Formula; System; Theory; Remark; Average relative energy across all O sites, with the most stable configuration found as zero, charge +1 [eV]; Energy standard deviation across all O sites, charge +1 [eV]
H interstitial in amorphous In-Sn-O (In:Sn = 5:1); 155-atom sample no. 2; r²SCAN; "a learned potential made the glass; not checked against measurements"; 1.04; 0.46
interstitial H in amorphous SnO2; 156-atom sample no. 1; r²SCAN; "a learned potential made the glass; not checked against measurements"; 1.02; 0.49